Calculations on AlCsSiO4 (space group C2/m) with r2SCAN+rVV10 yield a mass density of 3.72 g/cm³, a decomposition energy (negative if stable) of 17 meV atom⁻¹ and a cohesive energy of 6.03 eV atom⁻¹.
Calculations on RbCr2F6 (rubidium chromium fluoride) (space group P2/m) with r2SCAN+U yield a volume per atom of 14.6 Å3/atom.